{"compound": "MgH2OCl2", "space_group": "Pnma", "system": "(100) surface, 4.4 Å film", "method": "BLYP", "remark": "doubtful: it includes the strain energy of another functional's geometry", "surface energy σ [J m-2]": 0.19}
{"compound": "VRh", "space_group": "P2/m", "system": "(001) surface, 6.5 Å film", "method": "r²SCAN", "surface energy σ [J m-2]": 2.61}
{"compound": "NbTe4", "space_group": "P4/mcc", "system": "(100) surface, 6.5 Å film", "method": "PBEsol", "surface energy σ [J m-2]": 0.17}
{"compound": "HfTa2MoC3", "space_group": "R3m", "system": "(11-20) surface, 7.8 Å film", "method": "r²SCAN", "surface energy σ [J m-2]": 3.44}
{"compound": "BaPdAg2In4", "space_group": "R-3m", "system": "(10-10) surface, 4.0 Å film", "method": "HSE06", "remark": "doubtful: it includes the strain energy of another functional's geometry", "surface energy σ [J m-2]": 0.73}
{"compound": "TiCoNiGa", "space_group": "F-43m", "system": "(110) surface, 4.1 Å film", "method": "r²SCAN", "remark": "doubtful: it includes the strain energy of another functional's geometry", "surface energy σ [J m-2]": 2.08}
{"compound": "AgIn4", "space_group": "I4/m", "system": "(110) surface, 19.5 Å film", "method": "PBEsol", "remark": "doubtful: the cells may differ in a second way, such as a distortion that only some of them made, so their differences needn't come from the stated change", "surface energy σ [J m-2]": 0.52}
{"compound": "Mg2Cd3STe4", "space_group": "Imm2", "system": "(100) surface, 9.0 Å film", "method": "r²SCAN", "surface energy σ [J m-2]": 0.31}
{"compound": "NbRhAs2", "space_group": "Pnma", "system": "(100) surface, 8.5 Å film", "method": "mBEEF", "remark": "doubtful: it includes the strain energy of another functional's geometry", "surface energy σ [J m-2]": 1.59}
{"compound": "MgZn2Te3", "space_group": "I-4m2", "system": "(100) surface, 10.9 Å film", "method": "r²SCAN+D4", "surface energy σ [J m-2]": 0.42}
{"compound": "SrRh2Sn2", "space_group": "I4/mmm", "system": "(100) surface, 4.4 Å film", "method": "HSE06", "remark": "doubtful: it includes the strain energy of another functional's geometry", "surface energy σ [J m-2]": 1.09}
{"compound": "Ir2O2F3", "space_group": "C2/c", "system": "(001) surface, 10.8 Å film", "method": "LDA", "remark": "doubtful: it includes the strain energy of another functional's geometry", "surface energy σ [J m-2]": 1.86}